- CuCl(110), reaction Cu(CO)* + CO(g) → Cu(CO)2* at a top Cu atom (originally bonded to 3 Cl), 1.60 nm² supercell: rev-vdW-DF2//r2SCAN+rVV10 (remark: not checked against measurements; a state may be metastable; the whole slab distorted, so it may not be the real surface) ligand uptake energy (negative = exothermic) -0.45 eV
- α-quartz silica, Zr dopant on a Si site next to interstitial O, total magnetic moment 1 μB for q = +1 and 0 μB for q = 0: DD-r2SCAN (remark: it has rearranged away from the named sites) mass-weighted displacement ΔQ between charge states +1 and 0 12.91 amu^½ Å, max. atomic displacement, +1/0 1.17 Å
- reaction Ni(CO)* → Ni* + CO* on Ni-terminated δ-Ni2Si(100) (axes b < a < c) precovered with 15.3 Si per nm², supercell area of 1.05 nm²: optB88-vdW//rev-vdW-DF2 (remark: the same calculation in rev-vdW-DF2 missed its lab check on clean surfaces' barriers; the barrier may be far too high, as the path may not begin at the reactant's lowest pose) energy barrier for the surface reaction from the adsorbed initial state 1.02 eV, coverage-induced shift of the transition-state energy from its clean-surface value, both relative to the gas phase 0.52 eV
- amorphous HfO2 on monolayer WSe2, added F atom (bonded to 1 Hf at 1.92 Å; 0.1 Å into the monolayer WSe2 from the interface) at a Se vacancy with added 2 F (charge -1; spin moment 1 μB; 1.3 Å into the monolayer WSe2 from the interface) in a stack: r2SCAN ΔSCF on HSE06+D3(BJ) geometries (remark: atoms' shifts narrowly missed their lab check; one small model of the interface; the mean of any spin-split line) F 1s binding energy referenced to the valence band maximum of monolayer WSe2, single-line calibrated 683.23 eV
- In-Ga-Zn oxide (amorphous, 1:4:1 metal atomic ratio), Zn atom (bonded to 4 O; 3.66 Å from the defect) at interstitial H (charge -1; as H on metal; nearest metals Ga at 1.7 Å, Zn at 1.9 Å, Zn at 2.6 Å, Ga at 3.1 Å and Ga at 3.3 Å): DFT (r2SCAN) (remark: not checked against measurements; a learned potential made the glass; usually not the lowest form at this charge; without the cell's charged background, about 0.2 eV higher per unit of positive charge; with the core hole its sign may differ) initial-state Zn 1s core-level binding energy shift relative to the Zn average in the defect-free film -0.08 eV, initial-state Zn 1s core-level shift (CLS) from the same atom's binding energy in the pristine structure -0.32 eV
- RuSi (ruthenium monosilicide) (Pm-3m, No. 221), vacancy-assisted La migration, Si-site substitutional–vacancy pair, vacancy also on the Si site: optB86b-vdW on r2SCAN geometries (remark: not checked against measurements; activation energies built on it missed their lab check) barrier to long-range 3D migration 1.41 eV, maximum saddle-point energy of the dopant-moving jumps, with the lowest dopant–vacancy pair as zero 0.87 eV
- LiF(100), ligand transfer F* + BF2Cl → Cl* + BF3, which hands Cl to a top Li atom (originally bonded to 5 F), 1.18 nm² supercell: r2SCAN+rVV10 (remark: this method missed its lab check on barriers; a lower path may exist; the saddle may be that of another motion) forward activation barrier starting from the adsorbed reactant 1.81 eV, transition-state energy relative to the separated reactants 0.80 eV, reverse activation energy from the adsorbed products 0.50 eV
- (0001)-oriented beta-Si3N4 with surface concentrations of 6.0 NH2/nm2 and 6.0 NH/nm2, reaction N-H* + SiBr4 → N-SiBr3* + HBr (first ligand exchange), cell area 1.50 nm²: transition-state theory on HSE06-D3(BJ)//r2SCAN+rVV10 with a ωB97M-V cluster correction (remark: r2SCAN+rVV10 missed its lab check on barriers) log10 k for the surface reaction of the adsorbed reactant (k in s⁻¹, 300 °C) 9.0, log10 k for the surface reaction of the adsorbed reactant (k in s⁻¹, 400 °C) 9.4
- hydroxylated wurtzite ZnO(0001), with 5.6 bridging OH per nm², ordered monolayer of the aminosilane C16H37NSi (O-H* + R-SiMe2(NMe2) → O-SiMe2R* + HNMe2, R = dodecyl), grafting density 2.22 molecules/nm², 2 per simulation cell: rev-vdW-DF2 (remark: not checked against measurements; the polar slab has an unscreened field) per-molecule reaction energy ΔEr (from the uncoated surface and gaseous reactant, ΔEr < 0 favorable) -1.61 eV, ΔE_rxn per unit area (vs uncoated surface + gas, negative if exothermic) -3.6 eV/nm²
- As substituting for Si at the Σ3 (112)[1-10] symmetric tilt grain boundary in diamond-cubic Si, q = +1, 1 solute atom per 1.45 nm²: hybrid DFT (HSE06) (remark: not checked against measurements; no finite-size charge correction) minimum segregation energy over all sites, relative to a substitutional site in bulk Si (negative if bound) -0.18 eV
- gaseous In(OH)(Me-amd)2, name: bis(N,N'-dimethylacetamidinato)(hydroxo)indium: G0W0@ωB97X-D3(BJ)//ωB97X-D3(BJ) electron binding energy of occupied level 1, numbered downward from the highest with degenerate levels taken together 7.8 eV
- single W adatom on the Os(0001) surface: RPBE (remark: the same calculation in r2SCAN+rVV10 missed its lab check on barriers) Ed (hopping, easiest direction) 0.674 eV
- Rh (rhodium) (Fm-3m, No. 225), substitutional Cr on the Rh site at the (111) intrinsic stacking fault: PBEsol on r2SCAN geometries (remark: not checked against measurements; this method finds another magnetic state) segregation energy at the site closest to the fault plane (negative = bound) -0.121 eV, segregation energy on the site near the fault that is lowest in r2SCAN but not in this method, negative if bound -0.090 eV
- hydroxylated monoclinic ZrO2(-111), with 4.5 bridging OH per nm², O atom (bonded to H and P; donating an H bond to O; one of 2 alike) of intact adsorbed BuPO3H2, coverage 0.75 per nm²: r2SCAN ΔSCF on r2SCAN+rVV10 geometries (remark: its lab check passed, but had no case like this; at best metastable, as a reacted form is lower) EB(O 1s) (adsorbate-free surface E_vac = 0, calibrated to one experimental line) 537.33 eV, ΔBE(O 1s) vs. the substrate peak 2.67 eV, initial-state contribution to the O 1s core-level shift relative to the substrate peak 1.01 eV, core-hole screening contribution to the O 1s BE shift relative to the substrate signal 1.66 eV
- non-crystalline As2Se3, one He atom, most favorable site in one cell, center to nearest glass atom 3.2 Å before insertion, shortest contact after insertion 3.24 Å for He–As, no thermal motion: r2SCAN+rVV10 (remark: a learned potential made the glass) guest harm. vib. freq. (highest, glass fixed) 150 cm^-1, harmonic vibrational frequency of the guest's 2nd highest mode with the glass atoms frozen 80 cm^-1
- polar Pca2₁ HfO2 with cation-site Y and anion-site H fractions of 3.12% and 1.56% respectively, cell and ions relaxed to zero stress, single Hf31YO63H SQS cell: DFT-LDA (remark: not checked against measurements) Hill bulk modulus, BH 235 GPa, modulus of rigidity (Hill average) 117 GPa
- c-Si (Fd-3m) containing 1.5×10²¹ Mn atoms per cm³ on lattice sites (3.12 at.%), periodic neutral impurities, r2SCAN lattice of the undoped host, spin-orbit coupling neglected: HSE06 on r2SCAN geometries (remark: not checked against measurements; its carriers are neither clearly free nor bound; the valence band edge is ill-defined) shift of the lowest majority-spin VBM-derived level upon doping -0.523 eV, weight of the valence band maximum (VBM) state in its lowest split level, majority spin 47 %, majority-spin VB edge shift (doped − undoped), second-lowest split level 1.072 eV, 2nd-lowest Ev sublevel spectral weight (majority spin) 46 %
- Mn cluster with 5 atoms on Cu(100), non-reacted adsorption configuration: RPBE (remark: the same calculation in r2SCAN+rVV10 missed its lab check) E(heaped or upright) − E(flat-lying) 0.52 eV
- amorphous ternary oxide containing gallium and zinc in a mole ratio of 2 to 1, O atom (bonded to 3 Ga; 2.22 Å from the defect) at an O vacancy with one H 2.6 Å away (charge -1; as H on metal; the missing O was bonded to 3 Ga; the metals nearest to the vacant site are Ga at 1.4 Å, Ga at 1.6 Å, Ga at 2.2 Å, Ga at 3.4 Å and Zn at 3.4 Å): LAK on r2SCAN geometries (remark: such values missed their lab check; a learned potential made the glass; metals trap two of the electrons) ¹⁷O C_Q 5.78 MHz
- reactant complex of the gas-phase ligand exchange Ru(acac)2(CO)2 + AlCl3 → Ru(acac)Cl(CO)2 + Al(acac)Cl2, singlet; acac: acetylacetonate: PBE0-D3(BJ)//ωB97X-D3(BJ) (remark: not checked against measurements) enthalpy relative to the separated reactants at 298 K -136.6 kJ/mol
- the reaction Ru(CH2CHCHCH2)(PhEt)* + O* → Ru(cyclo[C(CH2CH2)CHCHCHCHCH])(CH2CHCHCH2)* + OH* on Ru(10-15) precovered with 5.9 O per nm², 1.69 nm² cell, PhEt: ethylbenzene: optB88-vdW//rev-vdW-DF2 (remark: the same calculation in rev-vdW-DF2 missed its lab check on clean surfaces' barriers; the layer rearranges into a higher form than its reference, and a lower one may exist; the search may have missed a lower arrangement of the layer; further bonds break past the saddle) activation energy relative to the separately adsorbed reactants 1.54 eV
- polar orthorhombic (Pca21) Hf0.5Zr0.5O2 with Al on 6.25% of the cation sites and Cl on 3.12% of the anion sites, stress-free, one quasi-random Hf15Zr15Al2O62Cl2 cell, single domain, axis 1 the long one and 3 along the polarization as counted from fluorite: DFT (PBEsol) (remark: not checked against measurements) elastic stiffness C44 81 GPa, elastic stiffness C55 62 GPa, elastic stiffness C66 104 GPa
- zinc-blende GeSi (F-43m, No. 216), interstitial N atom, ordered model, q = +1, without phonon-carrier scattering: PBEsol (partly with r2SCAN force constants) + T-matrix and Boltzmann transport (remark: the same calculation in r2SCAN missed its lab check on dopants that give free carriers; rough, as its electronic state depends on the k-points; the real, disordered material conducts heat much less well; rough, as an atom is too loosely held to be harmonic; the force constants are rough) threshold defect concentration (10% decrease in lattice thermal conductivity κ_lat, 300 K) 1.9e+18 per cm³, threshold defect concentration (50% decrease in lattice thermal conductivity κ_lat, 300 K) 3.5e+19 per cm³
- In-Ga-Zn oxide (amorphous, 3:1:1 metal atomic ratio), O atom (bonded to 1 In, 1 Ga and 2 Zn; 2.77 Å from the defect) at an O vacancy with one H 3.9 Å away (charge -1; as H on metal; the missing O was bonded to 2 In and 1 Zn; the metals nearest to the vacant site are Ga at 1.1 Å, Zn at 1.8 Å, Zn at 2.0 Å, In at 3.3 Å and Zn at 3.4 Å): DFT (r2SCAN) (remark: not checked against measurements; a learned potential made the glass; it may ionize in a larger cell; metals trap two of the electrons, and in HSE06 such forms are almost never as stable as charge +1; without the cell's charged background, about 0.2 eV higher per unit of positive charge; with the core hole its sign may differ) initial-state O 1s core-level binding energy shift relative to the O average in the defect-free film 0.30 eV, initial-state O 1s core-level shift (CLS) from the same atom's binding energy in the pristine structure -0.17 eV